DFT results

the gas-phase reaction WCl4(OH)2 → WCl3(OH)2 + Cl
functional: a collision-limit estimate on CCSD(T)//PBE0-D3(BJ)
remark: not checked against measurements
upper-bound log10 k(p→∞) at 200 °C, with k in s⁻¹: -6.4
upper-bound log10 k(p→∞) at 300 °C, with k in s⁻¹: -2.3
upper-bound log10 k(p→∞) at 400 °C, with k in s⁻¹: 0.7

a-InGaO (In:Ga = 1:2), O atom (bonded to 3 Ga at 1.84 to 1.96 Å) (the lower in coupling of 2 such), quenched structure 2, no defects
functional: LAK on r2SCAN geometries
remark: such values missed their lab check; a learned potential made the glass
electric quadrupole coupling constant C_Q of the O-17 nucleus: 4.91 MHz

low-cristobalite SiO2(101) with 4.9 single silanol groups per square nanometre, reaction O-Hf(NEt2)3* + NH3 → O-Hf(NH2)(NEt2)2* + HNEt2 (co-reactant's ligand exchange; following O-H* + Hf(NEt2)4 → O-Hf(NEt2)3* + HNEt2; the grafted Hf is bonded to one O and one OH of the surface), lateral cell area of 1.63 nm²
functional: transition-state theory on HSE06-D3(BJ)//r2SCAN+rVV10
remark: r2SCAN+rVV10 missed its lab check on barriers; a higher saddle may lie on the way; a lower path may exist
log10 of the reaction rate per free site in s⁻¹ from the gas at 1 Torr and 100 °C: -3.6
log10 of the reaction rate per free site in s⁻¹ from the gas at 1 Torr and 200 °C: -2.4
log10 of the reaction rate per free site in s⁻¹ from the gas at 1 Torr and 300 °C: -1.6
log10 of the reaction rate per free site in s⁻¹ from the gas at 1 Torr and 400 °C: -1.1
lg(k/s⁻¹), adsorbed state → TS, at 100 °C: -0.9
lg(k/s⁻¹), adsorbed state → TS, at 200 °C: 1.9

amorphous indium gallium zinc oxide with an atomic ratio of In:Ga:Zn = 5:1:6, hydroxyl's O at interstitial H (charge -1; with two electrons trapped on metals)
functional: LAK ΔSCF on r2SCAN geometries
remark: a learned potential made the glass; most sites may ionize in a larger cell; some sites aren't minima in HSE06; most sites include a lasting rearrangement of the glass; most sites are probably less stable than at charge +1
1σ spread of the O 1s core-level binding-energy shift over 16 sites: 0.60 eV

an O vacancy near the interface of amorphous HfO2 on amorphous InGa3Zn2O8, 6.3 Å into the amorphous InGa3Zn2O8 from interface 2, at a site bonded to 3 Ga + 1 Zn, Fermi level at the VBM of amorphous InGa3Zn2O8, against O2 molecules
functional: HSE06 hybrid DFT
remark: one site in one model; not checked against measurements
ΔHf (q = +1): 2.05 eV
ΔHf (q = 0): 3.77 eV

adsorbed Ta(C2H5)F4 + adsorbed H → adsorbed TaF4 + adsorbed C2H6 on Al-terminated Al3Ta(110)
functional: harmonic transition-state theory on RPBE//rev-vdW-DF2
remark: a lower minimum lies just before the saddle
log₁₀(k1/s⁻¹), forward step, per site with θ = 1 for each adsorbed reactant, T = 200 °C: 11.0
log₁₀(k1/s⁻¹), forward step, per site with θ = 1 for each adsorbed reactant, T = 300 °C: 11.4
log₁₀(k1/s⁻¹), forward step, per site with θ = 1 for each adsorbed reactant, T = 400 °C: 11.7

wurtzite gallium nitride, point defect Ge_{Ga}, q = +1, defect density 1×10²⁰ cm⁻³, without phonon-carrier scattering, orientational average
functional: r2SCAN + T-matrix and Boltzmann transport
remark: this method missed its lab check on dopants that give free carriers; the defect's scattering is probably a little low
phonon thermal conductivity at 200 K: 350 W/m-K
phonon thermal conductivity at 400 K: 153 W/m-K
phonon thermal conductivity at 600 K: 98.5 W/m-K

Cl_O in an amorphous-SiO2 stack between Mo(110) electrodes carrying 1.8×10¹⁴ additional O per cm², in a-SiO2, 8.7 Å from the outermost atomic plane of the electrode at interface 1, coordinated by 2 Si, 8.9×10¹³ cm⁻²
functional: HSE06 hybrid DFT
remark: one site in one model; the defect moves or rebonds away from this site; another charge is nearly as low
defect charge state in electronic equilibrium with the electrode: 1 e
number of electrons transferred from the defect to the electrode (Bader): 0.36
d(Cl–Si), shortest bond of the Cl atom: 2.16 angstrom
Bader charge on Cl: -0.76 e

surface reaction Al(C2H5)3Cl* + Cu* → Al(C2H5)2Cl* + Cu(C2H5)* on the Al-terminated (001) surface of θ-CuAl2
functional: optB88-vdW//rev-vdW-DF2
remark: the same calculation in rev-vdW-DF2 missed its lab check; the surface itself rearranges; the path may rise further; only an estimate, as no saddle converged
energy barrier measured from the isolated adsorbed reactants: 0.46 eV

the gas-phase dissociation Si(tBu)Cl2 → SiCl2 + tBu
functional: r2SCAN-D4//ωB97X-D3(BJ)
remark: not checked against measurements
bond dissociation energy at 0 K: 1.70 eV

interstitial H near the interface of orthorhombic Hf0.5Zr0.5O2(100) on amorphous Al2O3, 2.5 Å into the amorphous Al2O3 from interface 2, bonded to 1 O at charge +1, bonded to 2 Al at charge -1
functional: HISS
remark: one site in one model; shallow levels aren't counted
q_stable at EF = E_VBM of orthorhombic Hf0.5Zr0.5O2: 1 e
lowest-energy charge state with the Fermi level at the conduction-band minimum of orthorhombic Hf0.5Zr0.5O2: -1 e

AlN(10-10), with one F on each top Al and one H on each top N, etch step *NH + HBr(g) → Br (on 1 Al) + *NH-H (HBr splitting its H-Br bond), 0.93 nm² cell
functional: HSE06-D3(BJ)//r2SCAN+rVV10
computed HOMO–LUMO gap of the thin slab before the step, including surface states: 6.05 eV
highest occupied orbital energy of the initial slab on the absolute vacuum scale: -9.18 eV
lowest unoccupied orbital energy of the initial slab on the absolute vacuum scale: -3.14 eV
computed band gap of the thin slab at the transition state, including surface states: 5.38 eV
computed Eg of the thin slab with adsorbed products, surface states included: 5.48 eV

complexation equilibrium [CrF(H2O)5]²⁺ + F⁻ ⇌ [CrF2(H2O)4]⁺ + H2O in water
functional: ωB97M-V/SMD//B3LYP-D4 with no outer waters
remark: this method missed its lab check; the method's mean absolute error on like measurements is 8.1 log units
log stability constant (log₁₀ K) at 25 °C: 21.1
standard molar Gibbs energy of reaction at 25 °C: -120.6 kJ mol⁻¹

GaN (P63mc) with Ge on 2.08% of the Ga sites (9.2×10²⁰ cm⁻³), periodic array of neutral dopants, at the undoped r2SCAN lattice, no spin-orbit coupling
functional: r2SCAN meta-GGA
remark: not checked against measurements
Fermi energy referenced to the CBM (RBA, dopant-free host, same electron density): 1.173 eV
electronic density of states at EF from the undoped band structure, rigidly filled with the same number of conduction electrons: 1.7e+21 per eV per cm³

diamond (carbon), point defect Cl_{C}, charge -1, spin 1, about C2v symmetry, nucleus: C with 4 C at 1.48 to 1.56 Å, 1.48 Å from the atom with the most spin, mean of 4 alike
functional: DD-PBE0 on HSE06 geometries
isotropic ¹³C hyperfine coupling constant: -10.9 MHz
dipolar part of the ¹³C hyperfine interaction, (A∥ − A_iso)/2: 0.53 MHz
local spin population from Voronoi analysis: -0.001 electrons

beta-molybdenum disilicide, point defect O_{Si}
functional: DD-RSH-CAM
remark: this charge state isn't settled
nearest-neighbor O-Si distance (charge state -4): 1.73 angstrom
displacement of O from the lattice site in charge state -4: 1.04 angstrom